Computed values

a-InGaZnO4 at a low density of 5.53 g/cm³, O atom (bonded to 1 In and 2 Ga; 2.81 Å from the defect) at interstitial H (charge +1; as a hydroxyl; nearest metals Ga at 2.4 Å, In at 2.7 Å, Ga at 2.8 Å, Zn at 2.9 Å and Ga at 2.9 Å) | HSE06 on r2SCAN geometries (remark: such values missed their lab check; a learned potential made the glass) | ¹⁷O quadrupolar coupling constant C_Q 4.02 MHz